When MgPt2 in Fd-3m is calculated with DFT (PBE) (remark: doubtful), the electronic DOS in a window of about ±0.2 eV centered on the Fermi energy is 0.696 states/eV per atom. When CoAu2AgSn4 in P2/m (+0.5% [010] uniaxial strain) is calculated with DFT (PBEsol), the electronic DOS in a window of about ±0.2 eV centered on the Fermi energy is 0.539 states/eV per atom, the degree of spin polarisation around EF is -5.27 %, the maximum local spin moment is 0.312 μ_B, the ΔE vs. the undeformed cell is 0.117 meV per atom and the uniaxial stress (tension positive) is 0.363 GPa. When Li2ZrMoO4 in P-6m2 is calculated with rVV10, the electronic DOS in a window of about ±0.2 eV centered on the Fermi energy is 0.632 states/eV per atom. When bismuth nickelate in P4mm is calculated with TPSS, the electronic DOS in a window of about ±0.2 eV centered on the Fermi energy is 0.329 states/eV per atom.